DFT results

formula & system & functional & remark & overall reaction energy per atom removed [eV] \\
\hline
α-AlF3(01-12) at its sixfold site & reaction Al* + 3 F* + H2O(g) → Al vacancy + AlF2(OH)(g) + HF(g) at a top Al atom (originally bonded to 6 F), 1.92 nm² cell & rev-vdW-DF2//r2SCAN+rVV10 & r2SCAN+rVV10 missed its lab check on which materials etch & 5.25 \\
GaF$_{3}$(01$\bar{1}$2) surface at its five-coordinated site & reaction Ga* + 3 F* + CH3SH(g) → Ga vacancy + GaF2(SCH3)(g) + HF(g) at a top Ga atom (originally bonded to 5 F), 2.01 nm² cell & ωB97M-V//r2SCAN+rVV10 & r2SCAN+rVV10 missed its lab check on which materials etch & 4.26 \\
m-HfO$_{2}$($\bar{1}$11) fluorinated to 18.3 F per nm² & reaction Hf* + 4 F* + Hacnac(g) → Hf vacancy + HfF3(acnac)(g) + HF(g) (acnac = 4-iminopent-2-en-2-olate) at a top Hf atom (originally bonded to 6 F; already out on the surface, 6.3 Å from its lattice site), in a rebuilt form of the surface, 1.31 nm² cell & rev-vdW-DF2//r2SCAN+rVV10 & r2SCAN+rVV10 missed its lab check on which materials etch; the surface has many rebuilt forms, and lower ones may exist; the surface is metastable, as it has a lower form & 1.87 \\
MgCl$_{2}$(10$\bar{1}$4) facet & reaction Mg* + 2 Cl* + 2 Htfac(g) → Mg vacancy + Mg(tfac)2(g) + 2 HCl(g) (tfac = trifluoroacetylacetonate) at a top Mg atom (originally bonded to 5 Cl), 1.56 nm² cell & r2SCAN+rVV10 & this method missed its lab check on which materials etch & 2.11 \\
fluorinated α-Al2O3(0001), with 10.2 F per nm² & reaction Al* + 3 F* + 2 CF3COOH(g) → Al vacancy + AlF(CF3COO)2(g) + 2 HF(g) at a top Al atom (originally bonded to 3 F and 3 O), in a rebuilt form of the surface, 1.37 nm² cell & ωB97M-V//r2SCAN+rVV10 & r2SCAN+rVV10 missed its lab check on which materials etch; the surface has many rebuilt forms, and lower ones may exist & 4.60 \\